strontium zinc sulfide (Sr2ZnS3) (space group Pnma) by GGA-PBEsol → ρ_calc 4.09 g cm⁻³, energy relative to competing phases 23 meV atom⁻¹
Y-Al-Sn compound Y2Al2Sn3 (space group C2/m) by r2SCAN meta-GGA → direction-averaged CLTE at 300 K (full QHA with r2SCAN) 13.2 10⁻⁶/K, fraction of the positive contribution to thermal expansion canceled by modes with negative Grüneisen parameters at 300 K (r2SCAN) 0.00 %
H-LaBO3 (space group P21/m) by HSE06+D3 → formation energy per atom -3.26 eV atom⁻¹
defect chalcopyrite HgGa2Se4 (space group I-4) by full matrix elements in PBEsol, on HSE06's bands → electron mobility calculated with full electron–phonon matrix elements 560 cm² V⁻¹ s⁻¹
B20 rhenium monosilicide by r2SCAN meta-GGA → Fermi velocity (RMS average) 3.35 10⁵ m/s, plasma frequency along the a axis 3.66 eV, unscreened plasma frequency along b 3.66 eV, ħω_p,c 3.66 eV
HfAg3 (space group P4/nmm) by r2SCAN meta-GGA → spin polarization of the current (negative for minority spin) 0.00 %, smallest principal value of the plasma frequency tensor 4.67 eV, maximum directional plasma frequency ωp,max 5.22 eV, resistivity scaling figure of merit ρ0 × λ 15.0 10⁻¹⁶ Ω m², ρλ figure of merit along the optimum axis 14.7 10⁻¹⁶ Ω m², highest ρλ among the transport axes 15.6 10⁻¹⁶ Ω m²
La4ZnTe3 (space group Cmmm), (201) surface by r2SCAN meta-GGA → WF 2.95 eV
yttrium gold silicide (Y3Au7Si4) (space group C2/m) by r²SCAN, for the best-conducting or the mean polarisation (remark: above a zero of ε1 at 1.04 eV that is too damped to count) → energy of the lowest-lying plasmon mode for the most conducting or the mean polarization 14.00 eV
BaFe2(P2O7)F2 (space group Pmmn) by r²SCAN+U → bulk modulus B 85 GPa
Hg2GeO4 (space group Pnma) by HSE06 hybrid DFT → computed min. direct gap 1.60 eV, ρ_calc 7.37 g cm⁻³, energy relative to competing phases 69 meV atom⁻¹
As2TeS2 (space group C2/m), (100) face by r²SCAN+rVV10 → surface energy σ 0.20 J/m^2
In4AsP3 (space group Amm2) by r²SCANh (remark: without LO-TO splitting) → highest optical phonon frequency at Γ 329 cm^-1
strontium magnesium tantalate (space group P-3m1) by HSE06 hybrid DFT → computed min. direct gap 5.12 eV
lanthanum nickel antimonide (LaNiSb) (space group P63/mmc) by r²SCAN, with a core hole → mean Ni 2p3/2 BE (with core hole) 852.12 eV, maximum Ni 2p3/2 BE difference between sites 0.00 eV
Sr-Rh compound Sr5Rh2 (space group C2/c) by r2SCAN meta-GGA → net magnetization 0.00 μ_B/atom
thallium copper titanium sulfide (TlCuTiS3) (space group P21/m) by r²SCAN+rVV10 → net magnetization 0.00 μ_B/atom
rhombohedral germanium monotelluride by HSE06 hybrid DFT → computed min. direct gap 1.09 eV
PbGa2O4 (space group Ama2) by Kwant, on bands from HSE06 with spin-orbit coupling (remark: or less) → reverse tunneling current at VR = 0.3 V -6 log₁₀ of A/cm²
Ti3SiO (space group Cmcm) by isotropic Eliashberg theory in r²SCAN → superconducting critical temperature Tc from the isotropic Eliashberg equations 0.0 K
OsSbTe (space group P21/c), temperature: 300, bands: hse06, carriers: electrons, doping: 19 by strained cells' levels (r²SCAN, without spin-orbit coupling) → deformation potential Ξ of the conduction band 3.1 eV
magnesium cadmium sulfide (MgCd4S5) (space group I-4) by r²SCAN+rVV10 → formation energy per atom -0.96 eV atom⁻¹
NaSb3O4Br2 (space group Amm2) by r²SCAN+rVV10 → shear modulus 32 GPa, modulus of elasticity 81 GPa
Hf-Sn compound HfSn2 (space group P6222) by anisotropic Eliashberg theory in r²SCAN → r2SCAN superconducting critical temperature from the anisotropic Eliashberg equations 0.0 K
nickel gallium silicide (Ni2Ga2Si) (space group P-3m1) by r2SCAN meta-GGA → ρ_calc 7.27 g cm⁻³, energy relative to competing phases 22 meV atom⁻¹, cohesive energy per atom 4.33 eV atom⁻¹, density of states at the Fermi level 0.24 per eV per atom